Q: What does PBEsol give for Zn2CdTe3 (space group Cmc21)?
A: The lowest optical-branch frequency at the BZ center (negative for an imaginary mode) is 34.21 cm⁻¹.

Q: What does PBEsol give for barium titanium selenide (space group P3m1)?
A: The lowest optical-branch frequency at the BZ center (negative for an imaginary mode) is 77.95 cm⁻¹.

Task: estimate the PBEsol result for GaNaAsH (space group P6₃mc).
Answer: lowest optical-branch frequency at the BZ center (negative for an imaginary mode) 47.97 cm⁻¹

Task: estimate the PBEsol result for NaRuS2 (space group P-3m1).
Answer: lowest optical-branch frequency at the BZ center (negative for an imaginary mode) 65.68 cm⁻¹

Q: What does MACE-MPA-0 (machine-learned potential) give for NaLaNb2O6 (space group P4/mmm)?
A: The lowest optical-branch frequency at the BZ center (negative for an imaginary mode) is -104.7 cm⁻¹.

Task: estimate the PBEsol result for PbBe3S3Se (space group Pmm2).
Answer: lowest optical-branch frequency at the BZ center (negative for an imaginary mode) 37.91 cm⁻¹

Task: estimate the HSE06+D3 result for CO2 (space group Pnma) (remark: doubtful: two programs disagree under rVV10).
Answer: lowest optical-branch frequency at the BZ center (negative for an imaginary mode) 40.16 cm⁻¹

Task: estimate the HSE06 result for V₂TiC₂ (space group Immm).
Answer: lowest optical-branch frequency at the BZ center (negative for an imaginary mode) 225.6 cm⁻¹